DFT results

According to hybrid DFT (HSE06), HgW6O18 (space group P6) (temperature: 300) has a lattice thermal conductivity in its best direction at 300 K by the Boltzmann equation in HSE06 of 8.75 W/(m K), a mean lattice thermal conductivity with one isotope of each element at 300 K by the Boltzmann equation in HSE06 of 5.03 W/(m K), a share of the heat-carrying phonons' scattering that is by four-phonon collisions at 300 K by the Boltzmann equation in HSE06 of 4.9 %, a free path beyond which half of the heat is carried at 300 K by the Boltzmann equation in HSE06 of 12.5 nm, a lattice thermal conductivity along a at 300 K by the Boltzmann equation in HSE06 of 3.13 W/(m K) and a lattice thermal conductivity along b at 300 K by the Boltzmann equation in HSE06 of 3.13 W/(m K).

According to hybrid DFT (HSE06), AgBe2AlO4 (space group R-3m) (temperature: 300) has a lattice thermal conductivity in its best direction at 300 K by the Boltzmann equation in HSE06 of 81.13 W/(m K), a mean lattice thermal conductivity with one isotope of each element at 300 K by the Boltzmann equation in HSE06 of 63.69 W/(m K), a share of the heat-carrying phonons' scattering that is by four-phonon collisions at 300 K by the Boltzmann equation in HSE06 of 7.3 %, a free path beyond which half of the heat is carried at 300 K by the Boltzmann equation in HSE06 of 39.2 nm, a lattice thermal conductivity along a at 300 K by the Boltzmann equation in HSE06 of 81.13 W/(m K) and a lattice thermal conductivity along b at 300 K by the Boltzmann equation in HSE06 of 81.13 W/(m K).